First-principles data

Task: estimate the HSE06 on r²SCAN geometries result for an O atom (bonded to 4 In; 2.92 Å from the defect) at an O vacancy with one H 2.6 Å away (charge -1; as H on metal; the missing O was bonded to 3 In and 1 Zn; the metals nearest to the vacant site are Ga at 1.7 Å, In at 1.7 Å, In at 2.5 Å, In at 2.9 Å and Zn at 3.2 Å) in amorphous In-Ga-Zn oxide (In:Ga:Zn = 4:1:1) (remark: such values missed their lab check; a learned potential made the glass; metals trap two of the electrons, and in HSE06 such forms are almost never as stable as charge +1).
Answer: C_Q(¹⁷O) 1.95 MHz

Task: estimate the DFT (r2SCAN) result for an O atom (bonded to 2 In and 1 Ga at 1.84 to 2.11 Å) in amorphous In-Ga mixed oxide with a molar In-to-Ga ratio of 2:1 (quenched structure 3, no defects) (remark: such values missed their lab check; a learned potential made the glass; the sign means little, as η is near 1).
Answer: C_Q(¹⁷O) -4.09 MHz and asymmetry parameter η of the electric field gradient tensor 0.96

Task: estimate the LAK on r²SCAN geometries result for an O atom (bonded to 3 In and 1 Ga; 3.44 Å from the defect) at interstitial H (charge -1; as a hydroxyl; nearest metals Ga at 2.4 Å, In at 2.5 Å, In at 2.6 Å, Ga at 3.1 Å and In at 3.2 Å) in amorphous In-Ga mixed oxide with a molar In-to-Ga ratio of 1:1 (remark: such values missed their lab check; a learned potential made the glass; metals trap two of the electrons, and in HSE06 such forms are almost never as stable as charge +1; includes a lasting rearrangement of the glass).
Answer: C_Q(¹⁷O) -2.16 MHz

Q: What does LAK on r²SCAN geometries give for an O atom (bonded to 1 Ga and 3 Zn; 3.95 Å from the defect) at interstitial H (charge +1; as a hydroxyl; nearest metals Zn at 2.2 Å, Ga at 2.5 Å, Zn at 2.5 Å, Zn at 2.9 Å and Ga at 3.0 Å) in amorphous Ga-Zn mixed oxide with a molar Ga-to-Zn ratio of 1:2 (remark: such values missed their lab check; a learned potential made the glass)?
A: The C_Q(¹⁷O) is -3.46 MHz.

Q: What does DFT (r2SCAN) give for an O atom (bonded to 2 Ga and 1 Zn; 2.88 Å from the defect) at an O vacancy with one H 3.4 Å away (charge +1; as H on metal; the missing O was bonded to 2 Ga and 1 Zn; the metals nearest to the vacant site are Ga at 1.7 Å, Ga at 2.0 Å, Zn at 2.1 Å, Ga at 3.3 Å and Zn at 3.4 Å) in amorphous Ga-Zn mixed oxide with a molar Ga-to-Zn ratio of 2:1 (remark: such values missed their lab check; a learned potential made the glass)?
A: The C_Q(¹⁷O) is 4.72 MHz and the asymmetry parameter η of the electric field gradient tensor is 0.28.

Q: What does HSE06 on r²SCAN geometries give for an O atom (bonded to 4 In at 2.13 to 2.32 Å) in amorphous In-Ga-Zn-O (In:Ga:Zn = 10:1:1) (quenched structure 5, no defects) (remark: such values missed their lab check; a learned potential made the glass)?
A: The C_Q(¹⁷O) is -0.93 MHz.

Q: What does HSE06 on r²SCAN geometries give for an O atom (bonded to 4 Zn; 3.57 Å from the defect) at an O vacancy (charge +2; the missing O was bonded to 1 In and 2 Zn; nearest metals In at 2.1 Å, Zn at 2.3 Å, Zn at 2.4 Å, Zn at 3.1 Å and Zn at 3.1 Å) in amorphous In-Zn mixed oxide with a molar In-to-Zn ratio of 1:5 (remark: such values missed their lab check; a learned potential made the glass)?
A: The C_Q(¹⁷O) is -2.54 MHz.

Q: What does LAK on r²SCAN geometries give for an O atom (bonded to 3 Ga; 2.89 Å from the defect) at an O vacancy (charge +2; the missing O was bonded to 1 In, 2 Ga and 1 Zn; nearest metals Ga at 1.9 Å, Zn at 2.2 Å, In at 2.3 Å, Ga at 2.4 Å and Ga at 3.5 Å) in amorphous In-Ga-Zn-O (In:Ga:Zn = 1:4:1) (remark: such values missed their lab check; a learned potential made the glass; includes a lasting rearrangement of the glass)?
A: The C_Q(¹⁷O) is 5.31 MHz.

Task: estimate the HSE06 on r²SCAN geometries result for an O atom (bonded to 1 In, 1 Ga and 1 Zn; 3.09 Å from the defect) at an O vacancy holding one H (charge -1; as H on metal; the missing O was bonded to 2 Ga and 1 Zn; nearest metals Ga at 1.4 Å, Zn at 1.9 Å, Ga at 2.3 Å, Ga at 3.0 Å and Zn at 3.4 Å) in glassy InGaZnO4 (remark: such values missed their lab check; a learned potential made the glass; it may ionize in a larger cell; metals trap two of the electrons, and in HSE06 such forms are almost never as stable as charge +1).
Answer: C_Q(¹⁷O) 4.13 MHz

Q: What does LAK on r²SCAN geometries give for an O atom (bonded to 3 In; 2.81 Å from the defect) at interstitial H (charge -1; as H on metal; nearest metals Zn at 1.7 Å, In at 2.0 Å, Zn at 2.5 Å, Zn at 3.2 Å and In at 3.3 Å) in amorphous In-Zn mixed oxide with a molar In-to-Zn ratio of 5:1 (remark: such values missed their lab check; a learned potential made the glass; usually not the lowest form at this charge)?
A: The C_Q(¹⁷O) is 4.27 MHz.

Task: estimate the HSE06 on r²SCAN geometries result for an O atom (bonded to 2 In and 2 Zn; to 2 In, 1 Ga and 1 Zn without the defect; 3.04 Å from the defect) at an O vacancy holding one H (charge +1; as H on metal; the missing O was bonded to 2 Ga and 1 Zn; nearest metals Ga at 1.7 Å, Zn at 2.1 Å, Ga at 2.8 Å, Zn at 2.9 Å and In at 3.4 Å) in amorphous In-Ga-Zn oxide (In:Ga:Zn = 2:1:2) (remark: such values missed their lab check; a learned potential made the glass; includes a lasting rearrangement of the glass).
Answer: C_Q(¹⁷O) 2.78 MHz

Q: What does DFT (r2SCAN) give for an O atom (bonded to 3 In and 1 Zn; to 4 In and 1 Zn without the defect; 2.65 Å from the defect) at interstitial H (charge -1; as a hydroxyl; nearest metals Zn at 2.3 Å, In at 2.5 Å, In at 2.7 Å, In at 2.8 Å and In at 2.9 Å) in amorphous In-Zn mixed oxide with a molar In-to-Zn ratio of 2:1 (remark: such values missed their lab check; a learned potential made the glass; it may ionize in a larger cell; metals trap two of the electrons, and in HSE06 such forms are almost never as stable as charge +1)?
A: The C_Q(¹⁷O) is -2.10 MHz and the asymmetry parameter η of the electric field gradient tensor is 0.63.

Q: What does DFT (r2SCAN) give for an O atom (bonded to 3 Ga; 2.66 Å from the defect) at an O vacancy (charge 0; the missing O was bonded to 3 Ga; nearest metals Ga at 1.5 Å, Ga at 1.5 Å, Ga at 2.4 Å, Ga at 2.9 Å and Ga at 3.3 Å) in amorphous Ga-Zn oxide (Ga:Zn = 5:1) (remark: such values missed their lab check; a learned potential made the glass)?
A: The C_Q(¹⁷O) is 5.87 MHz and the asymmetry parameter η of the electric field gradient tensor is 0.39.

Task: estimate the LAK on r²SCAN geometries result for an O atom (bonded to 2 Ga and 1 Zn; 3.48 Å from the defect) at an O vacancy holding one H (charge +1; as H on metal; the missing O was bonded to 1 Ga and 3 Zn; nearest metals Zn at 1.7 Å, Zn at 2.1 Å, Ga at 2.7 Å, Zn at 2.7 Å and Ga at 3.5 Å) in amorphous In-Ga-Zn-O (In:Ga:Zn = 1:3:6) (remark: such values missed their lab check; a learned potential made the glass; the sign means little, as η is near 1).
Answer: C_Q(¹⁷O) 4.06 MHz

Q: What does HSE06 on r²SCAN geometries give for an O atom (bonded to 2 In and 1 Ga; 2.94 Å from the defect) at an O vacancy holding one H (charge -1; as H on metal; the missing O was bonded to 1 In and 2 Ga; nearest metals Ga at 1.7 Å, In at 1.8 Å, Ga at 2.1 Å, Ga at 3.0 Å and Ga at 3.5 Å) in amorphous In-Ga-Zn-O (In:Ga:Zn = 2:3:1) (remark: such values missed their lab check; a learned potential made the glass; the structure isn't a minimum in HSE06; metals trap two of the electrons, and in HSE06 such forms are almost never as stable as charge +1; includes a lasting rearrangement of the glass)?
A: The C_Q(¹⁷O) is 5.91 MHz.

Q: What does LAK on r²SCAN geometries give for an O atom (bonded to 1 In and 2 Ga; 3.97 Å from the defect) at an O vacancy with one H 2.3 Å away (charge -1; as H on metal; the missing O was bonded to 1 In and 3 Ga; the metals nearest to the vacant site are Ga at 1.6 Å, Ga at 1.7 Å, Ga at 2.3 Å, In at 2.7 Å and Ga at 3.3 Å) in amorphous In-Ga mixed oxide with a molar In-to-Ga ratio of 1:2 (remark: such values missed their lab check; a learned potential made the glass; metals trap two of the electrons, and in HSE06 such forms are almost never as stable as charge +1)?
A: The C_Q(¹⁷O) is -5.11 MHz.